(101) surface of α-cristobalite SiO2 with a single-silanol density of 4.9 nm⁻², adsorbed product of the step O-InEt2* + O3 → O-InEt(OOOEt)* (earlier: InEt3 binds at O-H and loses Et as C2H6), coverage 0.61 per nm² by r²SCAN on r²SCAN+rVV10 geometries (remark: the product may have lower forms) → shift of the vacuum level by the adsorbate (relative to the adsorbate-free surface) -0.24 eV
amorphous Al2O3 with 7.2 OH per nm², intact adsorbed Hf(OEt)4, coverage 0.45 per nm² by r²SCAN on r²SCAN+rVV10 geometries (remark: one small patch, and a learned potential made the glass; the surface is metastable, as it has a lower form; a bond of the surface opens) → shift of the vacuum level by the adsorbate (relative to the adsorbate-free surface) 0.02 eV
bare (10-10)-oriented β-Si3N4 surface, intact adsorbed HBr, coverage 0.76 per nm² by r²SCAN on r²SCAN+rVV10 geometries (remark: at best metastable, as a reacted form is lower) → shift of the vacuum level by the adsorbate (relative to the adsorbate-free surface) -0.69 eV